crystal  symmetry  system  measured  method  result
SiCN2  #31  +3% biaxial strain in the (001) plane  -  PBEsol+D3(BJ)  theoretical smallest valence-to-conduction band gap at the same k-point 1.748 eV
rock-salt BaO  Fm-3m  +2.4% uniaxial strain along [001]  unstrained BaO (NaCl type, Fm-3m): smallest direct gap 3.98 eV (single crystal, 2 K, direct gap at X point)  HSE06  theoretical smallest valence-to-conduction band gap at the same k-point 3.252 eV; strain energy 3.335 meV atom⁻¹; uniaxial normal stress (compression negative) 2.020 GPa
Mg3ZnSe4  P4/mmm  -  -  HSE06@PBE  theoretical smallest valence-to-conduction band gap at the same k-point 1.541 eV
OsCa2O6  #147  on the lattice of Sr2OsO6  -  PBEsol  theoretical smallest valence-to-conduction band gap at the same k-point 1.151 eV